{"compound": "HfZr4N", "space_group": "C2/c", "system": "interstitial O", "method": "r²SCAN", "binding energy of a single interstitial O atom [eV]": 6.09, "volume change on inserting one O atom [Å3]": -0.2, "change in total cell magnetisation on addition of one oxygen atom [Bohr magnetons]": 0.00}
{"compound": "N4TiZr3", "space_group": "#166", "system": "O_i", "method": "r²SCAN", "binding energy of a single interstitial O atom [eV]": 0.62, "volume change on inserting one O atom [Å3]": 11.2, "change in total cell magnetisation on addition of one oxygen atom [Bohr magnetons]": 0.00}